## single Mo adatom on the Cu(111) surface alloy with 25 at.% Si in the outermost layer
RPBE results
remark: the same calculation in r2SCAN+rVV10 missed its lab check on metal adatoms; functionals disagree on its spin; the added element's arrangement is assumed
adatom binding energy relative to the free atom (negative = bound): -2.294 eV